At the r2SCAN+rVV10 level, perovskite-phase SrHfO3 with 2 yttrium substituted for hafnium and 1 oxygen vacancy for every 8 formula units (lowest arrangement found, stress-free, space group Pm) (remark: not checked against measurements) shows an average bond length at the Sr sites of 2.665 Å, a minimum bond length around Sr of 2.417 Å, an effective CN of Sr atoms of 7.4, a maximum displacement of strontium atoms from their ideal sites of 0.30 Å, an average bond length at the Hf sites of 2.086 Å and a minimum bond length around Hf of 2.062 Å.
According to r2SCAN+rVV10, the Ruddlesden-Popper phase Sr5Ti4O13 ((001) film at -1% biaxial strain, space group Ccce) (remark: not checked against measurements) has an average bond length at the Sr sites of 2.696 Å, a minimum bond length around Sr of 2.482 Å, an effective CN of Sr atoms of 10.4, a maximum displacement of strontium atoms from their ideal sites of 0.03 Å, an average bond length at the Ti sites of 1.944 Å and a minimum bond length around Ti of 1.928 Å.
At the r2SCAN+rVV10 level, a SrTiO3-based perovskite alloy with 1 La on the Sr sublattice and 1 Al on the Ti sublattice per 4 formula units (lowest arrangement found, (111) film at +2% biaxial strain, space group P1) (remark: not checked against measurements; for one orientation of the dopants) shows an average bond length at the Sr sites of 2.735 Å, a minimum bond length around Sr of 2.591 Å, an effective CN of Sr atoms of 11.2, a maximum displacement of strontium atoms from their ideal sites of 0.08 Å, an average bond length at the La sites of 2.679 Å and a minimum bond length around La of 2.592 Å.
At the r2SCAN+rVV10 level, perovskite SrTiO3 with 1 Ti replaced by C in a supercell of 4 formula units (stress-free, space group P1) (remark: not checked against measurements) shows an average bond length at the Sr sites of 2.697 Å, a minimum bond length around Sr of 2.447 Å, an effective CN of Sr atoms of 10.0, a maximum displacement of strontium atoms from their ideal sites of 0.46 Å, an average bond length at the C sites of 1.289 Å and a minimum bond length around C of 1.285 Å.
According to r2SCAN+rVV10, the Ruddlesden-Popper phase Sr2TiO4 ((001) film at +1% biaxial strain, space group I4/mmm) (remark: not checked against measurements) has an average bond length at the Sr sites of 2.667 Å, a minimum bond length around Sr of 2.458 Å, an effective CN of Sr atoms of 8.6, a maximum displacement of strontium atoms from their ideal sites of 0.03 Å, an average bond length at the Ti sites of 1.963 Å and a minimum bond length around Ti of 1.957 Å.
According to r2SCAN+rVV10, the perovskite phase of SrZrO3 ((110) film at -2% biaxial strain, space group Pnma) (remark: not checked against measurements) has an average bond length at the Sr sites of 2.627 Å, a minimum bond length around Sr of 2.462 Å, an effective CN of Sr atoms of 7.6, a maximum displacement of strontium atoms from their ideal sites of 0.23 Å, an average bond length at the Zr sites of 2.086 Å and a minimum bond length around Zr of 2.065 Å.
According to r2SCAN+rVV10, the Ruddlesden-Popper phase Sr4Ti3O10 ((001) film at 0% biaxial strain, space group Cmce) (remark: not checked against measurements; its symmetry isn't settled) has an average bond length at the Sr sites of 2.705 Å, a minimum bond length around Sr of 2.474 Å, an effective CN of Sr atoms of 10.3, a maximum displacement of strontium atoms from their ideal sites of 0.02 Å, an average bond length at the Ti sites of 1.951 Å and a minimum bond length around Ti of 1.946 Å.
According to r2SCAN+rVV10, a perovskite superlattice with SrTiO3 and SrHfO3 layered parallel to the (111) plane (1 and 1 cation planes in turn, stress-free, space group P21/c) (remark: not checked against measurements) has an average bond length at the Sr sites of 2.734 Å, a minimum bond length around Sr of 2.544 Å, an effective CN of Sr atoms of 10.0, a maximum displacement of strontium atoms from their ideal sites of 0.07 Å, an average bond length at the Hf sites of 2.066 Å and a minimum bond length around Hf of 2.066 Å.